Calculated properties

1. YScN2 (P4/mmm), (110) surface, 4.7 Å film: DFT-PBE calculated band-gap energy 0.41 eV
2. wulfenite (PbMoO4), (001) face, 9.0 Å thin film: DFT-PBE electron affinity χ 4.17 eV
3. ordered Sn0.25Si0.75 (R-3m), neutral Va(Si) (next to 4 Si), 32-atom simulation cell: DFT-r2SCAN avg. 1NN radial relaxation around the defect (+ outward, − inward) -0.021 angstrom, maximum displacement of a host atom from its unrelaxed position 0.305 angstrom
4. Pt2Si (P-62m), (10-10) surface, 11.2 Å film: DFT-r2SCAN (remark: doubtful: the cells may differ in a second way, such as a distortion that only some of them made, so their differences needn't come from the stated change) specific surface energy 1.55 J/m^2
5. KAlF4(100) slab (I-4m2), 11.0 Å thin film: DFT (LDA) VBM depth below vacuum 9.14 eV
6. Ag2TaNbO6 (R3): DFT-r2SCAN volume per atom 12.2 Å³ per atom
7. cubic SiP2, neutral Va(Si), 24-atom supercell, P-rich conditions: PET-OMAD-S (machine-learned potential) E_form 2.80 eV
8. Si2CN4(100) slab (Aea2), 13.8 Å thin film: PW91 VBM depth below vacuum 6.64 eV
9. InP(110) slab, 8.4 Å thin film: DFT-PBE calculated min. direct gap 1.218 eV; vs experiment: bulk InP (cubic (-43m), F-43m): band gap = 1.35 eV
10. HgZnSSe(11-20) slab (P3m1), 8.1 Å thin film: DFT-r2SCAN specific surface energy 0.26 J/m^2
11. Ge2SbGaTe5 (P3m1): DFT (LDA) electronic DOS in a window of about ±0.4 eV centered on the Fermi energy 0.400 states/eV per atom
12. hexagonal close-packed Mg: PBE+D3(BJ) (remark: doubtful) mean Fermi speed 9.286 10⁵ m/s
13. Cr2MoS6 (C2/m), 2D slab, number of layers: 2: PBE+D3(BJ) energy of cleavage 0.58 J/m^2
14. MgZn2O3 (P21), N(O) (next to 4 Zn), 1/12 substitution: DFT-PBE a-axis length 3.287 angstrom, unit-cell edge length b 5.253 angstrom, c 8.715 angstrom, average of the 4 shortest interatomic distances from the doping site 1.970 angstrom, volume change per atom -0.055 %
15. rock-salt TaC(001) slab (Fm-3m), 6.7 Å thin film: revPBE (remark: doubtful: it includes the strain energy of another functional's geometry) specific surface energy 1.49 J/m^2; vs experiment: TaC (phase not stated): mean surface energy = 1.29 J/m² (1373 K)
16. SnPbSi3Ge5 (P1): GFN1-xTB (tight binding) bulk modulus K 70 GPa